Calculated properties

When ordered Al₀.₁₂₅In₀.₁₂₅Ga₀.₇₅Sb₀.₇₅As₀.₂₅ in #44 is calculated with RPBE, the calculated band gap is 0.0 eV.
We ran PBE+D3(BJ) on a sheet of Ni₃TeP₃Cl₃ in #146 (2 ML) and found that its calculated band gap is 0.0 eV.
When MgZn₂Se₃(112̄0) surface in #156 (6.1 Å thin film) is calculated with HSE, the calculated band gap is 3.2 eV.
We ran HSE on low-cristobalite AlPO₄ in #20 and found that its calculated band gap is 7.4 eV. As measured, AlPO4 (phase not stated) has an optical gap of 8.1 eV.